First-principles data

## C24H14F12N4O8Rh2 in P-1, #2
r2SCAN+rVV10 results
avg. Bader vol. (Rh): 13.0 Å^3
avg. Bader vol. (C): 8.2 Å^3
avg. Bader vol. (O): 14.8 Å^3
avg. Bader vol. (N): 17.7 Å^3
avg. Bader vol. (H): 6.6 Å^3
avg. Bader vol. (F): 15.2 Å^3

## Mn3NiP2 in Pmc2_1, #26
r2SCAN meta-GGA results
avg. Bader vol. (Mn): 10.6 Å^3
avg. Bader vol. (Ni): 11.2 Å^3
avg. Bader vol. (P): 16.4 Å^3

## Mg6CuSi in Amm2, #38
r2SCAN meta-GGA results
avg. Bader vol. (Mg): 11.9 Å^3
avg. Bader vol. (Cu): 40.3 Å^3
avg. Bader vol. (Si): 44.2 Å^3

## Ag2Au8Ge in P4/mmm, #123
r2SCAN meta-GGA results
avg. Bader vol. (Ag): 15.3 Å^3
avg. Bader vol. (Au): 19.2 Å^3
avg. Bader vol. (Ge): 13.7 Å^3

## Ti2NbSe4 in C2/m, #12
r2SCAN meta-GGA results
avg. Bader vol. (Ti): 10.4 Å^3
avg. Bader vol. (Nb): 15.4 Å^3
avg. Bader vol. (Se): 26.5 Å^3

## Hf3Ti4As4 in Immm, #71
r2SCAN meta-GGA results
avg. Bader vol. (Hf): 16.6 Å^3
avg. Bader vol. (Ti): 12.4 Å^3
avg. Bader vol. (As): 23.2 Å^3

## Ba2CdUS5 in Cmc2_1, #36
r2SCAN+rVV10 results
avg. Bader vol. (Ba): 26.2 Å^3
avg. Bader vol. (Cd): 19.4 Å^3
avg. Bader vol. (U): 19.9 Å^3
avg. Bader vol. (S): 29.7 Å^3

## V2Pd9Al in P4/mmm
r2SCAN meta-GGA results
avg. Bader vol. (V): 10.1 Å^3
avg. Bader vol. (Pd): 16.3 Å^3
avg. Bader vol. (Al): 7.6 Å^3

## Sr3NiGa2 in Pnma, #62
r2SCAN meta-GGA results
avg. Bader vol. (Sr): 24.0 Å^3
avg. Bader vol. (Ni): 25.4 Å^3
avg. Bader vol. (Ga): 41.1 Å^3

## FeCo2 in C2/m, #12
r2SCAN meta-GGA results
avg. Bader vol. (Fe): 10.9 Å^3
avg. Bader vol. (Co): 11.5 Å^3

## La6CSe5 in C2/m, #12
r2SCAN+rVV10 results
avg. Bader vol. (La): 23.1 Å^3
avg. Bader vol. (C): 22.7 Å^3
avg. Bader vol. (Se): 32.6 Å^3

## Mn3RuIr12 in P4/mmm, #123
r2SCAN meta-GGA results
avg. Bader vol. (Mn): 9.0 Å^3
avg. Bader vol. (Ru): 12.3 Å^3
avg. Bader vol. (Ir): 15.3 Å^3

## Zr7Rh3 in P6_3mc, #186
r2SCAN meta-GGA results
avg. Bader vol. (Zr): 18.2 Å^3
avg. Bader vol. (Rh): 27.2 Å^3

## TiPd4Al in C2/m, #12
r2SCAN meta-GGA results
avg. Bader vol. (Ti): 9.3 Å^3
avg. Bader vol. (Pd): 18.4 Å^3
avg. Bader vol. (Al): 6.0 Å^3

## Ba2La2Bi2P in I4/mmm, #139
r2SCAN+rVV10 results
avg. Bader vol. (Ba): 35.0 Å^3
avg. Bader vol. (La): 25.2 Å^3
avg. Bader vol. (Bi): 63.7 Å^3
avg. Bader vol. (P): 29.7 Å^3

## ScCu5In7 in Imm2, #44
r2SCAN meta-GGA results
avg. Bader vol. (Sc): 13.8 Å^3
avg. Bader vol. (Cu): 14.8 Å^3
avg. Bader vol. (In): 21.3 Å^3

## C2H12N6O8S2Zn in I-42d
r2SCAN+rVV10 results
avg. Bader vol. (Zn): 10.3 Å^3
avg. Bader vol. (C): 4.5 Å^3
avg. Bader vol. (O): 16.0 Å^3
avg. Bader vol. (N): 17.3 Å^3
avg. Bader vol. (H): 2.8 Å^3
avg. Bader vol. (S): 3.5 Å^3

## Ba2CuAu3Al4 in P-4m2, #115
r2SCAN meta-GGA results
avg. Bader vol. (Ba): 25.2 Å^3
avg. Bader vol. (Cu): 21.6 Å^3
avg. Bader vol. (Au): 34.2 Å^3
avg. Bader vol. (Al): 12.0 Å^3

## IBr4 in P1
r2SCAN+rVV10 results
avg. Bader vol. (I): 34.7 Å^3
avg. Bader vol. (Br): 34.6 Å^3

## LaY2Cu2Ga2 in R-3m, #166
r2SCAN meta-GGA results
avg. Bader vol. (La): 23.9 Å^3
avg. Bader vol. (Y): 19.5 Å^3
avg. Bader vol. (Cu): 21.1 Å^3
avg. Bader vol. (Ga): 26.9 Å^3

## La4Pt3Ag in Pmm2, #25
r2SCAN meta-GGA results
avg. Bader vol. (La): 22.8 Å^3
avg. Bader vol. (Pt): 30.0 Å^3
avg. Bader vol. (Ag): 27.6 Å^3

## YAgSe2 in P3m1, #156
r2SCAN+rVV10 results
avg. Bader vol. (Ag): 23.2 Å^3
avg. Bader vol. (Y): 15.2 Å^3
avg. Bader vol. (Se): 32.7 Å^3

## NaYb(CO3)F2 in Pnma, #62
r2SCAN meta-GGA results
avg. Bader vol. (Na): 8.2 Å^3
avg. Bader vol. (Yb): 11.7 Å^3
avg. Bader vol. (C): 3.3 Å^3
avg. Bader vol. (O): 15.4 Å^3
avg. Bader vol. (F): 14.1 Å^3

## EuCd2As2 in P-3m1, #164
r2SCAN+rVV10 results
avg. Bader vol. (Eu): 20.7 Å^3
avg. Bader vol. (Cd): 21.5 Å^3
avg. Bader vol. (As): 29.8 Å^3

## Cr2IrC in P63/mmc
r2SCAN meta-GGA results
avg. Bader vol. (Cr): 8.6 Å^3
avg. Bader vol. (Ir): 17.9 Å^3
avg. Bader vol. (C): 9.2 Å^3

## Na2SO4 in Cmcm, #63
r2SCAN meta-GGA results
avg. Bader vol. (Na): 8.4 Å^3
avg. Bader vol. (S): 3.5 Å^3
avg. Bader vol. (O): 16.5 Å^3

## Sc2Pt4GaSi3 in P-4m2
r2SCAN meta-GGA results
avg. Bader vol. (Sc): 11.4 Å^3
avg. Bader vol. (Pt): 23.3 Å^3
avg. Bader vol. (Ga): 12.4 Å^3
avg. Bader vol. (Si): 11.9 Å^3

## Rh3In4 in R-3m
r2SCAN meta-GGA results
avg. Bader vol. (Rh): 19.1 Å^3
avg. Bader vol. (In): 17.7 Å^3

## C18H14ClNO4 in P-1, #2
r2SCAN+rVV10 results
avg. Bader vol. (C): 9.3 Å^3
avg. Bader vol. (H): 6.0 Å^3
avg. Bader vol. (O): 16.4 Å^3
avg. Bader vol. (N): 11.7 Å^3
avg. Bader vol. (Cl): 30.5 Å^3

## HfTi4Sn in P6/mmm, #191
r2SCAN meta-GGA results
avg. Bader vol. (Hf): 20.2 Å^3
avg. Bader vol. (Ti): 15.9 Å^3
avg. Bader vol. (Sn): 27.9 Å^3

## Sr2InGeSe5 in Cmc2_1, #36
r2SCAN+rVV10 results
avg. Bader vol. (Sr): 19.4 Å^3
avg. Bader vol. (In): 18.2 Å^3
avg. Bader vol. (Ge): 16.5 Å^3
avg. Bader vol. (Se): 32.9 Å^3

## AgIn3P2Se2 in P-4m2, #115
r2SCAN+rVV10 results
avg. Bader vol. (Ag): 23.8 Å^3
avg. Bader vol. (In): 21.4 Å^3
avg. Bader vol. (P): 29.7 Å^3
avg. Bader vol. (Se): 32.5 Å^3